DFT-HSE06 gives CuAuSn in I4/mmm, no. 139 (remark: not checked against measurements) a ρ₀λ product along a (constant mean free path approximation) of 9.19 ×10⁻¹⁶ Ω m², a product of bulk resistivity and electron mean free path for current along c, with constant mean free path of 15.9 ×10⁻¹⁶ Ω m² and a direction-averaged ρ₀λ product (constant mean free path approximation) of 10.7 ×10⁻¹⁶ Ω m².
DFT-PBEsol gives MoCoB in Pnma, no. 62 (after r2SCAN structural relaxation, unit cell with b < a < c) a ρ₀λ product along a (constant mean free path approximation) of 38.2 ×10⁻¹⁶ Ω m², a ρ₀λ product along b (constant mean free path approximation) of 25.7 ×10⁻¹⁶ Ω m², a product of bulk resistivity and electron mean free path for current along c, with constant mean free path of 42.1 ×10⁻¹⁶ Ω m² and a product of bulk resistivity and electron mean free path ρ_0λ (constant λ, conductivity averaged over directions) of 33.7 ×10⁻¹⁶ Ω m².
DFT-HSE06 gives LaRh3 in P63/mmc (r2SCAN structure) a ρ₀λ product along a (constant mean free path approximation) of 12.8 ×10⁻¹⁶ Ω m², a product of bulk resistivity and electron mean free path for current along c, with constant mean free path of 14.3 ×10⁻¹⁶ Ω m² and a product of bulk resistivity and electron mean free path ρ_0λ (constant λ, conductivity averaged over directions) of 13.3 ×10⁻¹⁶ Ω m².
LAK gives CrP2 in C2/m, no. 12 (crystal structure from r²SCAN, cell edges b, c, a in order of increasing length) a product of bulk resistivity and electron mean free path ρ_0λ (constant λ, conductivity averaged over directions) of 38.1 ×10⁻¹⁶ Ω m².